crystal & space group & system & method & result \\
\hline
Y$_5$Ir$_3$ & P6$_3$/mcm & Mössbauer hyperfine parameters of 193Ir & r2SCAN meta-GGA & iridium isomer shift referenced to metallic iridium 2.29 mm/s \\
ScMgNiIr & F$\bar{4}$3m & Mössbauer hyperfine parameters of 193Ir & r2SCAN meta-GGA & iridium isomer shift referenced to metallic iridium 1.38 mm/s; Ir Mössbauer ΔE$_Q$ 0.00 mm/s \\
Ir$_2$InSi & P2/m & Mössbauer hyperfine parameters of 193Ir & r2SCAN meta-GGA & iridium isomer shift referenced to metallic iridium -0.76 mm/s \\